Simulation summary

[r²SCAN+rVV10] shorted capacitor of tetragonal (P42/nmc) ZrO2 (100) between O-ended RuO2(100) electrodes, 8 cation planes thick, clamped to the polar phase's lattice, pseudocubic indices, fourfold axis in the plane along the polar phase's long axis, rutile RuO2 strained to fit the film, single domain, at the wider of its two interfaces (remark: not checked against measurements; an electrode reconstructed; an interface reacted): interlayer spacing between the last cation layer of the film and the first electrode layer = 1.67 Å, Δz_buckling (first electrode layer) = 0.37 Å, net Bader charge on the half of the electrode adjacent to the interface = -1.31 e/nm², average Bader charge of the film's outermost O atoms = -1.13 e, furthest extent of the film's oxygen beyond its last cation layer towards the electrode = 1.11 Å
[HISS] interstitial H near the interface of GeO2 on Ge(001), 0.3 Å into the amorphous GeO2 from interface 1, bonded to 1 O at charge +1, bonded to 1 Ge at charge -1 (remark: one site in one model; shallow levels aren't counted; includes a wider rearrangement of the stack): q(E_F = E_VBM), Ge = 1 e, defect charge state with the Fermi level at the Ge conduction band edge = -1 e